Relaxed structures from a DFT study of interstitial Be at the threading edge (a-type) dislocation in GaN (P63mc)

They can include metastable forms and reference structures, such as a clean host or a free molecule. Learned potentials proposed many of the starting structures, and made any amorphous part.

The defect in the dipole's cell (BeGa340N340), relaxed in r2SCAN:
681
Lattice="27.1075 0 -0.0001 1.6682 27.6389 -0.0003 0 0 10.3674" pbc="T T T"
Ga 19.437 0.153 0.002
Ga 22.79 0.165 0.001
Ga 16.05 0.322 0.003
Ga 26.215 0.365 0.003
Ga 12.648 0.545 0.002
Ga 2.519 0.557 0.003
Ga 5.911 0.713 0.002
Ga 9.266 0.712 0.002
Ga 17.816 2.937 -0.001
Ga 21.123 2.882 0
Ga 24.442 2.936 -0.001
Ga 0.715 3.099 0
Ga 14.461 3.098 -0.001
Ga 4.135 3.301 0.001
Ga 11.052 3.316 -0.001
Ga 7.597 3.477 0.002
Ga 21.157 8.384 -0.001
Ga 24.287 8.41 -0.001
Ga 27.396 8.524 0
Ga 3.326 8.73 -0.001
Ga 22.704 11.17 -0.001
Ga 25.759 11.256 0
Ga 4.568 17.334 0
Ga 7.642 17.405 -0.001
Ga 10.719 17.371 -0.001
Ga 2.967 20.052 0.001
Ga 12.309 20.11 0
Ga 6.074 20.152 0.001
Ga 9.198 20.171 0.001
Ga 4.396 22.852 0
Ga 7.616 22.918 0
Ga 10.828 22.903 0
Ga 22.776 24.969 0.006
Ga 19.302 25.146 0.002
Ga 26.297 25.267 0.006
Ga 15.885 25.423 -0.001
Ga 2.593 25.465 0.003
Ga 5.939 25.604 0.001
Ga 9.244 25.649 0.001
Ga 12.545 25.585 0
N 21.157 8.388 1.948
N 24.288 8.414 1.948
N 18.035 8.45 1.948
N 27.399 8.533 1.947
N 14.947 8.592 1.946
N 3.332 8.749 1.938
N 11.931 8.806 1.935
N 6.158 9.156 1.891
N 9.115 9.195 1.885
N 19.645 11.209 1.94
N 22.703 11.179 1.94
N 16.615 11.348 1.94
N 25.753 11.267 1.94
N 1.652 11.469 1.938
N 13.623 11.551 1.937
N 4.585 11.781 1.924
N 10.69 11.828 1.921
N 7.633 11.926 1.917
N 21.184 13.962 1.93
N 24.208 13.996 1.931
N 18.182 14.099 1.934
N 27.201 14.193 1.936
N 15.201 14.31 1.938
N 3.057 14.466 1.935
N 12.225 14.528 1.933
N 6.097 14.629 1.932
N 9.179 14.647 1.931
N 22.695 16.706 1.912
N 19.727 16.825 1.921
N 25.667 16.893 1.929
N 16.765 17.069 1.936
N 1.522 17.179 1.939
N 4.559 17.349 1.939
N 13.77 17.262 1.938
N 7.64 17.416 1.939
N 10.724 17.385 1.939
N 21.29 19.535 1.924
N 24.116 19.548 1.904
N 18.391 19.813 1.929
N 27.028 19.887 1.938
N 15.379 19.993 1.939
N 2.971 20.062 1.943
N 12.309 20.119 1.944
N 6.074 20.157 1.945
N 9.198 20.176 1.946
N 25.075 22.509 1.939
N 17.235 22.649 1.948
N 28.295 22.711 1.948
N 19.441 0.133 1.973
N 22.788 0.137 1.972
N 16.047 0.303 1.968
N 26.213 0.328 1.966
N 2.517 0.523 1.966
N 12.647 0.516 1.966
N 5.91 0.691 1.97
N 9.264 0.692 1.971
N 17.818 2.917 1.965
N 21.123 2.865 1.964
N 24.44 2.911 1.965
N 0.715 3.067 1.964
N 14.459 3.074 1.964
N 4.135 3.266 1.969
N 11.051 3.284 1.969
N 7.596 3.467 1.982
N 19.516 5.627 1.958
N 22.762 5.617 1.958
N 16.257 5.716 1.96
N 26.034 5.687 1.96
N 2.257 5.848 1.963
N 12.944 5.885 1.963
N 5.679 6.119 1.974
N 9.529 6.163 1.973
Be 21.18 21.05 1.967
N 20.464 22.398 1.974
N 4.399 22.843 1.952
N 14.033 22.805 1.952
N 7.616 22.91 1.954
N 10.827 22.897 1.954
N 22.776 24.946 1.988
N 19.287 25.163 1.972
N 26.299 25.23 1.97
N 2.595 25.435 1.962
N 15.878 25.401 1.962
N 5.938 25.583 1.962
N 9.242 25.632 1.963
N 12.542 25.568 1.962
Ga 19.462 1.995 2.593
Ga 22.783 2 2.593
Ga 16.104 2.146 2.593
Ga 26.164 2.164 2.595
Ga 2.464 2.357 2.597
Ga 12.711 2.355 2.596
Ga 5.895 2.545 2.6
Ga 9.294 2.549 2.599
Ga 21.135 4.713 2.592
Ga 17.866 4.765 2.592
Ga 24.411 4.757 2.592
Ga 0.628 4.899 2.594
Ga 14.559 4.912 2.591
Ga 4.023 5.096 2.6
Ga 11.174 5.12 2.597
Ga 7.588 5.327 2.636
Ga 19.577 7.471 2.593
Ga 22.731 7.459 2.593
Ga 25.884 7.526 2.594
Ga 16.441 7.557 2.593
Ga 1.899 7.669 2.595
Ga 13.346 7.707 2.593
Ga 4.93 7.879 2.596
Ga 10.341 7.918 2.592
Ga 21.165 10.224 2.592
Ga 24.254 10.25 2.593
Ga 18.089 10.289 2.592
Ga 15.052 10.435 2.591
Ga 27.319 10.37 2.593
Ga 3.224 10.585 2.59
Ga 12.058 10.645 2.587
Ga 6.143 10.947 2.588
Ga 9.141 10.978 2.586
Ga 19.647 13.036 2.588
Ga 22.705 13.002 2.589
Ga 25.756 13.094 2.589
Ga 16.631 13.187 2.587
Ga 1.655 13.304 2.589
Ga 13.645 13.393 2.587
Ga 4.619 13.591 2.591
Ga 10.674 13.636 2.589
Ga 7.643 13.721 2.59
Ga 21.18 15.77 2.582
Ga 24.226 15.805 2.582
Ga 18.178 15.928 2.578
Ga 27.228 16.018 2.59
Ga 15.208 16.152 2.586
Ga 3.087 16.291 2.591
Ga 6.116 16.444 2.592
Ga 12.215 16.353 2.59
Ga 9.176 16.463 2.591
Ga 22.691 18.482 2.57
Ga 19.755 18.633 2.558
Ga 25.675 18.694 2.591
Ga 16.825 18.909 2.583
Ga 1.502 19.01 2.591
Ga 13.809 19.094 2.589
Ga 4.548 19.175 2.592
Ga 7.641 19.241 2.591
Ga 10.74 19.212 2.591
Ga 18.731 21.625 2.581
Ga 26.798 21.705 2.594
Ga 15.583 21.818 2.581
Ga 2.836 21.886 2.591
Ga 12.405 21.949 2.588
Ga 6.026 21.987 2.59
Ga 9.218 22.007 2.59
Ga 20.934 24.172 2.583
Ga 24.637 24.295 2.603
Ga 17.507 24.461 2.585
Ga 28.064 24.525 2.592
Ga 14.166 24.634 2.588
Ga 4.304 24.672 2.591
Ga 7.601 24.745 2.591
Ga 10.876 24.732 2.59
Ga 22.775 26.853 2.592
Ga 19.37 27.008 2.584
Ga 26.215 27.064 2.595
Ga 15.964 27.232 2.593
Ga 2.525 27.263 2.595
Ga 5.913 27.422 2.594
Ga 12.588 27.409 2.593
Ga 9.254 27.476 2.594
Ga 7.648 8.443 2.716
Ga 23.98 21.216 2.729
N 19.58 7.469 4.541
N 22.73 7.459 4.541
N 25.879 7.526 4.539
N 16.45 7.551 4.538
N 1.883 7.661 4.534
N 13.367 7.694 4.532
N 4.899 7.856 4.524
N 10.38 7.889 4.52
N 7.654 8.151 4.51
N 21.165 10.213 4.534
N 24.259 10.239 4.534
N 18.084 10.273 4.534
N 15.046 10.414 4.532
N 27.328 10.353 4.533
N 3.235 10.566 4.529
N 12.051 10.624 4.526
N 6.16 10.903 4.506
N 9.129 10.937 4.502
N 19.637 13.016 4.526
N 22.711 12.986 4.527
N 25.775 13.074 4.528
N 16.614 13.161 4.528
N 1.674 13.285 4.529
N 13.629 13.369 4.529
N 4.638 13.567 4.522
N 10.659 13.612 4.52
N 7.645 13.7 4.517
N 21.176 15.743 4.516
N 24.25 15.779 4.514
N 18.155 15.896 4.516
N 27.24 16.005 4.527
N 15.194 16.128 4.529
N 3.102 16.272 4.529
N 12.202 16.333 4.529
N 6.123 16.429 4.528
N 9.172 16.448 4.528
N 22.709 18.436 4.481
N 19.736 18.596 4.485
N 25.641 18.703 4.519
N 16.83 18.888 4.526
N 1.492 18.997 4.534
N 13.809 19.079 4.534
N 4.546 19.166 4.536
N 7.64 19.234 4.536
N 10.738 19.202 4.536
N 23.603 21.316 4.523
N 18.824 21.598 4.537
N 26.713 21.704 4.548
N 15.611 21.811 4.541
N 2.812 21.888 4.546
N 12.413 21.948 4.545
N 6.019 21.99 4.545
N 9.219 22.009 4.545
N 19.461 2.021 4.559
N 22.789 2.025 4.558
N 16.102 2.178 4.556
N 26.166 2.195 4.556
N 2.465 2.389 4.559
N 12.711 2.384 4.56
N 5.896 2.568 4.569
N 9.293 2.57 4.569
N 21.137 4.726 4.551
N 17.869 4.78 4.551
N 24.411 4.775 4.551
N 0.624 4.923 4.552
N 14.565 4.932 4.551
N 4.019 5.124 4.561
N 11.179 5.144 4.56
N 7.593 5.337 4.594
N 20.961 24.225 4.555
N 24.622 24.321 4.568
N 17.52 24.475 4.556
N 28.052 24.541 4.556
N 14.172 24.648 4.553
N 4.298 24.689 4.553
N 10.878 24.744 4.552
N 7.6 24.759 4.552
N 22.779 26.885 4.569
N 19.369 27.056 4.555
N 26.216 27.097 4.56
N 2.523 27.294 4.557
N 15.966 27.26 4.558
N 5.914 27.446 4.559
N 12.588 27.43 4.559
N 9.254 27.496 4.559
Ga 19.438 0.169 5.187
Ga 22.794 0.174 5.186
Ga 16.04 0.344 5.189
Ga 26.214 0.364 5.188
Ga 12.646 0.545 5.187
Ga 2.518 0.555 5.187
Ga 5.911 0.712 5.186
Ga 9.266 0.711 5.186
Ga 17.815 2.942 5.183
Ga 21.125 2.886 5.184
Ga 24.443 2.939 5.183
Ga 0.715 3.099 5.184
Ga 14.457 3.105 5.183
Ga 4.135 3.3 5.184
Ga 11.051 3.316 5.183
Ga 7.597 3.477 5.186
Ga 19.518 5.636 5.181
Ga 22.762 5.627 5.181
Ga 16.261 5.726 5.178
Ga 26.031 5.701 5.18
Ga 2.251 5.862 5.176
Ga 12.951 5.896 5.173
Ga 5.681 6.144 5.172
Ga 9.525 6.194 5.169
Ga 18.037 8.441 5.182
Ga 21.157 8.383 5.183
Ga 24.288 8.409 5.183
Ga 27.397 8.522 5.183
Ga 14.952 8.577 5.182
Ga 3.326 8.73 5.183
Ga 11.942 8.784 5.179
Ga 6.194 9.1 5.162
Ga 9.09 9.14 5.158
Ga 19.639 11.193 5.183
Ga 22.705 11.165 5.184
Ga 25.763 11.25 5.184
Ga 16.605 11.327 5.181
Ga 1.664 11.449 5.181
Ga 13.615 11.528 5.179
Ga 4.608 11.753 5.177
Ga 10.673 11.8 5.175
Ga 7.636 11.901 5.174
Ga 21.18 13.936 5.183
Ga 24.222 13.971 5.185
Ga 18.165 14.071 5.182
Ga 27.217 14.174 5.182
Ga 15.186 14.286 5.179
Ga 3.079 14.444 5.181
Ga 12.21 14.506 5.18
Ga 6.108 14.612 5.18
Ga 9.175 14.631 5.18
Ga 22.71 16.652 5.189
Ga 19.701 16.768 5.185
Ga 25.674 16.886 5.181
Ga 16.752 17.044 5.18
Ga 1.536 17.159 5.183
Ga 13.759 17.241 5.183
Ga 4.569 17.335 5.184
Ga 7.642 17.405 5.183
Ga 10.719 17.371 5.183
Ga 24.062 19.58 5.173
Ga 18.407 19.776 5.192
Ga 27.008 19.871 5.185
Ga 15.389 19.973 5.186
Ga 2.963 20.052 5.186
Ga 12.313 20.109 5.185
Ga 6.073 20.152 5.185
Ga 9.199 20.171 5.185
Ga 24.961 22.492 5.179
Ga 17.26 22.646 5.197
Ga 28.255 22.709 5.182
Ga 14.05 22.807 5.185
Ga 4.388 22.851 5.184
Ga 7.615 22.917 5.184
Ga 10.833 22.902 5.184
Ga 22.787 25.008 5.203
Ga 19.264 25.237 5.206
Ga 26.293 25.263 5.191
Ga 15.881 25.423 5.189
Ga 2.59 25.461 5.187
Ga 5.938 25.602 5.185
Ga 9.244 25.647 5.185
Ga 12.545 25.583 5.185
Ga 21.266 19.237 5.329
Ga 20.344 22.557 5.308
N 2.516 0.522 7.149
N 17.817 2.92 7.149
N 21.125 2.868 7.148
N 24.44 2.912 7.149
N 0.715 3.066 7.148
N 14.456 3.078 7.149
N 19.516 5.628 7.142
N 22.763 5.618 7.142
N 16.257 5.717 7.143
N 26.034 5.688 7.143
N 2.257 5.847 7.147
N 12.943 5.886 7.146
N 21.158 8.389 7.132
N 24.289 8.415 7.132
N 18.035 8.45 7.132
N 27.4 8.533 7.131
N 14.946 8.592 7.13
N 3.332 8.749 7.122
N 11.931 8.807 7.119
N 6.158 9.156 7.075
N 9.115 9.195 7.069
N 19.644 11.209 7.124
N 22.703 11.179 7.124
N 16.614 11.347 7.124
N 25.754 11.266 7.124
N 1.652 11.469 7.122
N 13.622 11.55 7.121
N 4.584 11.781 7.107
N 10.69 11.828 7.105
N 7.632 11.926 7.101
N 21.184 13.96 7.114
N 24.211 13.994 7.117
N 18.178 14.096 7.119
N 27.2 14.194 7.119
N 15.199 14.309 7.121
N 3.057 14.467 7.118
N 12.224 14.528 7.117
N 6.097 14.629 7.115
N 9.179 14.647 7.115
N 22.702 16.697 7.106
N 19.715 16.818 7.109
N 25.665 16.897 7.113
N 16.761 17.065 7.119
N 1.521 17.18 7.123
N 4.559 17.349 7.123
N 13.767 17.261 7.122
N 7.64 17.416 7.123
N 10.723 17.385 7.123
N 21.275 19.531 7.11
N 24.102 19.553 7.082
N 18.381 19.803 7.109
N 27.021 19.886 7.123
N 15.376 19.991 7.124
N 2.967 20.061 7.127
N 12.307 20.118 7.128
N 6.072 20.157 7.129
N 9.197 20.176 7.129
N 20.437 22.453 7.127
N 25.024 22.497 7.121
N 17.251 22.633 7.133
N 28.273 22.704 7.132
N 4.393 22.842 7.136
N 14.038 22.802 7.135
N 7.614 22.91 7.137
N 10.827 22.896 7.137
N 2.592 25.432 7.145
N 15.879 25.398 7.147
N 5.937 25.582 7.145
N 9.242 25.631 7.146
N 12.543 25.566 7.146
N 19.44 0.14 7.157
N 22.789 0.141 7.157
N 16.041 0.315 7.153
N 26.212 0.327 7.15
N 12.647 0.516 7.15
N 5.909 0.691 7.154
N 9.264 0.692 7.154
N 4.134 3.265 7.152
N 11.05 3.284 7.152
N 7.595 3.467 7.166
N 5.679 6.119 7.158
N 9.529 6.163 7.157
N 22.783 24.961 7.175
N 19.272 25.202 7.164
N 26.295 25.226 7.154
Ga 19.462 1.999 7.778
Ga 22.784 2.001 7.778
Ga 16.101 2.152 7.779
Ga 26.164 2.163 7.779
Ga 2.464 2.356 7.781
Ga 12.711 2.355 7.78
Ga 5.894 2.545 7.784
Ga 9.294 2.549 7.783
Ga 21.136 4.714 7.776
Ga 17.866 4.767 7.776
Ga 24.411 4.758 7.776
Ga 0.628 4.899 7.778
Ga 14.558 4.914 7.776
Ga 4.023 5.096 7.783
Ga 11.174 5.12 7.781
Ga 7.588 5.327 7.82
Ga 19.577 7.471 7.777
Ga 22.731 7.46 7.777
Ga 25.884 7.527 7.778
Ga 16.44 7.558 7.777
Ga 1.899 7.668 7.779
Ga 13.345 7.708 7.777
Ga 4.929 7.879 7.779
Ga 10.341 7.918 7.776
Ga 21.165 10.225 7.776
Ga 24.254 10.25 7.777
Ga 18.088 10.289 7.776
Ga 15.051 10.435 7.775
Ga 27.319 10.37 7.777
Ga 3.224 10.585 7.774
Ga 12.058 10.644 7.771
Ga 6.143 10.947 7.772
Ga 9.141 10.978 7.77
Ga 19.646 13.037 7.774
Ga 22.704 13.003 7.774
Ga 25.758 13.094 7.775
Ga 16.629 13.185 7.773
Ga 1.654 13.305 7.773
Ga 13.644 13.392 7.771
Ga 4.619 13.592 7.774
Ga 10.673 13.635 7.773
Ga 7.643 13.721 7.773
Ga 21.177 15.774 7.769
Ga 24.229 15.805 7.778
Ga 18.174 15.927 7.774
Ga 27.225 16.021 7.773
Ga 15.206 16.151 7.771
Ga 3.086 16.291 7.775
Ga 6.116 16.444 7.775
Ga 12.214 16.353 7.774
Ga 9.175 16.463 7.775
Ga 22.67 18.498 7.778
Ga 19.764 18.657 7.776
Ga 25.656 18.704 7.775
Ga 16.825 18.908 7.77
Ga 1.495 19.011 7.776
Ga 13.808 19.094 7.774
Ga 4.545 19.176 7.776
Ga 7.64 19.242 7.775
Ga 10.739 19.213 7.775
Ga 18.821 21.603 7.756
Ga 26.758 21.702 7.775
Ga 15.599 21.816 7.77
Ga 2.824 21.886 7.771
Ga 12.407 21.948 7.771
Ga 6.022 21.986 7.773
Ga 9.218 22.007 7.773
Ga 20.938 24.156 7.794
Ga 24.629 24.291 7.789
Ga 17.514 24.449 7.771
Ga 28.06 24.521 7.776
Ga 14.168 24.632 7.773
Ga 4.302 24.671 7.774
Ga 7.601 24.745 7.775
Ga 10.876 24.732 7.774
Ga 22.774 26.857 7.78
Ga 19.365 27.023 7.787
Ga 26.214 27.061 7.778
Ga 15.965 27.23 7.777
Ga 2.524 27.261 7.778
Ga 5.913 27.421 7.777
Ga 12.589 27.408 7.777
Ga 9.254 27.476 7.777
Ga 7.648 8.443 7.9
Ga 23.847 21.226 7.889
N 19.46 2.011 9.744
N 22.787 2.02 9.743
N 16.106 2.166 9.742
N 26.166 2.196 9.739
N 2.465 2.39 9.743
N 12.712 2.384 9.744
N 21.136 4.724 9.735
N 17.869 4.777 9.735
N 24.41 4.774 9.735
N 0.624 4.924 9.735
N 14.567 4.928 9.736
N 4.019 5.125 9.745
N 11.18 5.144 9.744
N 19.58 7.468 9.725
N 22.73 7.459 9.725
N 25.878 7.526 9.723
N 16.451 7.551 9.722
N 1.882 7.662 9.717
N 13.368 7.693 9.716
N 4.899 7.856 9.707
N 10.38 7.889 9.704
N 7.653 8.151 9.694
N 21.165 10.215 9.718
N 24.257 10.241 9.718
N 18.085 10.275 9.718
N 15.047 10.415 9.716
N 27.325 10.357 9.717
N 3.235 10.566 9.712
N 12.052 10.623 9.71
N 6.16 10.903 9.69
N 9.129 10.937 9.686
N 19.641 13.021 9.711
N 22.708 12.992 9.712
N 25.766 13.084 9.713
N 16.619 13.165 9.713
N 1.673 13.284 9.713
N 13.63 13.368 9.713
N 4.637 13.567 9.706
N 10.66 13.611 9.704
N 7.645 13.7 9.7
N 21.175 15.758 9.699
N 24.224 15.808 9.709
N 18.171 15.911 9.71
N 27.238 16.002 9.711
N 15.194 16.125 9.713
N 3.101 16.271 9.713
N 12.202 16.332 9.713
N 6.123 16.428 9.712
N 9.171 16.447 9.712
N 22.655 18.518 9.692
N 19.757 18.631 9.698
N 25.653 18.695 9.704
N 16.811 18.88 9.712
N 1.498 18.994 9.718
N 13.801 19.077 9.718
N 4.549 19.164 9.719
N 7.64 19.233 9.72
N 10.735 19.201 9.719
N 23.72 21.319 9.71
N 18.719 21.606 9.706
N 26.758 21.707 9.729
N 15.58 21.815 9.729
N 2.828 21.888 9.727
N 12.402 21.949 9.728
N 6.023 21.989 9.728
N 9.216 22.009 9.728
N 17.512 24.478 9.74
N 28.059 24.545 9.74
N 4.301 24.691 9.737
N 10.876 24.746 9.736
N 14.169 24.651 9.737
N 7.601 24.76 9.736
N 26.218 27.099 9.743
N 2.525 27.296 9.74
N 15.965 27.26 9.741
N 5.915 27.448 9.742
N 12.587 27.432 9.743
N 9.254 27.497 9.743
N 5.896 2.568 9.752
N 9.293 2.57 9.753
N 7.593 5.337 9.777
N 20.972 24.12 9.766
N 24.637 24.322 9.755
N 22.776 26.866 9.756
N 19.379 27.015 9.754
Ga 21.262 19.738 10.236
Ga 20.576 22.185 10.239
Ga 6.194 9.1 10.346
Ga 9.09 9.139 10.341
Ga 24.08 19.581 10.347
Ga 18.39 19.789 10.345
Ga 25.024 22.493 10.348
Ga 19.518 5.635 10.365
Ga 22.761 5.626 10.365
Ga 16.262 5.724 10.362
Ga 26.03 5.701 10.363
Ga 2.251 5.863 10.36
Ga 12.952 5.894 10.357
Ga 5.681 6.145 10.356
Ga 9.526 6.194 10.353
Ga 18.037 8.442 10.366
Ga 14.953 8.577 10.365
Ga 11.943 8.783 10.363
Ga 19.64 11.198 10.366
Ga 16.608 11.33 10.365
Ga 1.663 11.449 10.365
Ga 13.616 11.527 10.363
Ga 4.608 11.753 10.36
Ga 10.674 11.799 10.359
Ga 7.637 11.901 10.357
Ga 21.18 13.954 10.363
Ga 24.211 13.993 10.365
Ga 18.172 14.085 10.362
Ga 27.216 14.174 10.365
Ga 15.187 14.285 10.362
Ga 3.078 14.443 10.365
Ga 12.21 14.505 10.364
Ga 6.108 14.612 10.364
Ga 9.175 14.631 10.363
Ga 22.674 16.734 10.355
Ga 19.727 16.833 10.352
Ga 25.672 16.884 10.362
Ga 16.756 17.043 10.36
Ga 1.535 17.157 10.365
Ga 13.76 17.24 10.365
Ga 27.015 19.872 10.361
Ga 15.381 19.978 10.364
Ga 17.252 22.646 10.351
Ga 28.279 22.714 10.361
Ga 14.037 22.809 10.365
